With r²SCAN, we obtain for the 11 O atoms (those within 4 Å of the defect) at an O vacancy (charge +2; the missing O was bonded to 2 In and 2 Zn; nearest metals In at 2.0 Å, Zn at 2.2 Å, Zn at 2.3 Å, Ga at 3.4 Å and Ga at 3.8 Å) in a-InGaZnO$_{4}$ at a low density of 5.24 g/cm³ (remark: not checked against measurements; a learned potential made the glass; includes a lasting rearrangement of the glass; without the cell's charged background, about 0.2 eV higher per unit of positive charge) a mean O 1s binding energy shift in the initial-state approximation, relative to the same atoms without the defect of 0.23 eV.